LDA on r²SCAN+rVV10 geometries predicts that a free-standing slab model of the (011) surface of polar orthorhombic Pmn2_1 HfO2 containing 5 cation layers (reference cell for hkl: 3.4 × 5.1 × 3.8 Å, O → NH substitutions per face: 2 per 43 Å²) (remark: not checked against measurements; includes the effect of the field from its faces' net charge; it may have no barrier to the lower form; only metastable) has a surface excess energy per unit area, averaged over the top and bottom surfaces and referenced to the crystal and free NH3 and H2O at 0 K of 2.485 J/m2 and an E_form referenced to monoclinic P21/c bulk and free molecular NH3 and H2O at 0 K of 774.6 meV per cation.